First-principles data

[RPA@r²SCAN] Fe3Si2Ti in P-3m1, no. 164: energy of mixing from FeSi and FeTi in the Pm-3m structure = -208.9 meV/atom